We ran HSE on the (11-20) surface of rhombohedral AgF<sub>2</sub>Ni (R-3m) (4.4 Å thick layer) and found that its calculated band gap is 0.00 eV.
Experimentally, bulk SZr (NaCl type, Fm-3m) has a band gap of 0 eV (a metal, no gap). When the (100) surface of tetragonal SZr (P4/nmm) (5.4 Å thick layer) is calculated with r2SCAN+SOC, the calculated band gap is 0.00 eV.
We ran HISS on a (10-10)-oriented film of Al<sub>3</sub>Co<sub>2</sub>Hf<sub>3</sub>Rh (slab thickness of about 12 Å, indexed in the ordered cell, Hf atoms nearest the surface replaced with Ti) and found that its calculated band gap is 0.00 eV.
We ran mTASK on trigonal ordered Si<sub>0.5</sub>Sn<sub>0.5</sub> (P-3m1) and found that its calculated band gap is 1.04 eV.
We ran HSEsol on the (11-20) surface of trigonal AsCaMg<sub>2</sub>Sb (P3m1) (13.5 Å thick layer) and found that its calculated band gap is 1.63 eV.
When monoclinic InSn<sub>4</sub>Ti<sub>4</sub>Tl<sub>3</sub> (Cm) is calculated with r²SCAN, the calculated band gap is 0.00 eV.
We ran GGA-PBEsol on tetragonal GeN<sub>2</sub>Sr (I-42d) and found that its calculated band gap is 2.60 eV.
When the (010) surface of orthorhombic Ca<sub>2</sub>O<sub>4</sub>V (Pbam) (13.7 Å thick layer) is calculated with GGA-PBEsol, the calculated band gap is 0.25 eV.
When monoclinic RuSSb (P2<sub>1</sub>) is calculated with evGW@r2SCAN, the calculated band gap is 1.51 eV.
When Cs2Mg2KTlTe4 (Cm) is calculated with r²SCAN, the calculated band gap is 2.07 eV.
We ran HISS on orthorhombic MoRu<sub>6</sub>V (Amm2) and found that its calculated band gap is 0.00 eV.
When the (001) surface of La2Rh2Zn (C2/c) (7.7 Å film) is calculated with HISS, the calculated band gap is 0.00 eV.
When the (11-20) surface plane of trigonal N2PU2 (P-3m1) (3.7 Å thick film) is calculated with LDA, the calculated band gap is 0.00 eV.
When rhombohedral P<sub>2</sub>S<sub>6</sub>V (R3) is calculated with TASK, the calculated band gap is 0.00 eV.
When the (100) surface of triclinic Br<sub>6</sub>Li<sub>2</sub>MnTl (P-1) (20.8 Å thick layer) is calculated with HSE (remark: doubtful: the cells may differ in a second way, such as a distortion that only some of them made, so their differences needn't come from the stated change), the calculated band gap is 0.54 eV.
When the (11-20) surface of rhombohedral CTaTiZn (R3m) (4.6 Å thick layer) is calculated with HISS+SOC, the calculated band gap is 0.00 eV.
We ran HSE on the (100) surface of tetragonal As<sub>2</sub>CuU (P4/nmm) (5.9 Å thick layer) and found that its calculated band gap is 0.00 eV.
We ran HSE on orthorhombic F<sub>2</sub>Fe (Pbcn) (remark: not the ground state) and found that its calculated band gap is 3.05 eV.
When a (11-20)-oriented film of BRbS<sub>2</sub> (roughly 8 Å in thickness, outermost Rb sites occupied by Na) is calculated with HSE, the calculated band gap is 3.92 eV.
We ran GGA-PBEsol on the (110) surface of orthorhombic Co<sub>2</sub>Fe<sub>3</sub>NiPt<sub>4</sub> (Pmm2) (6.4 Å thick layer) and found that its calculated band gap is 0.00 eV.
We ran HSE on the (001) surface of Mg8Rh2Au (C2/m) (18.5 Å film) and found that its calculated band gap is 0.00 eV.
We ran r²SCAN on the (100) surface of tetragonal Al<sub>2</sub>AuCaPt (P4/nmm) (4.3 Å thick layer) and found that its calculated band gap is 0.00 eV.
Measurements on bulk SnZr3 (A15, Pm-3n) find a band gap of 0 eV (a metal, no gap). When the (001) surface of orthorhombic SnZr<sub>3</sub> (Cmcm) (10.3 Å thick layer) is calculated with r²SCAN, the calculated band gap is 0.00 eV.
When a (100)-oriented film of AlY<sub>2</sub>Zn<sub>2</sub> (thickness t ≈ 10 Å (ordered-cell indices)) is calculated with HSE, the calculated band gap is 0.00 eV.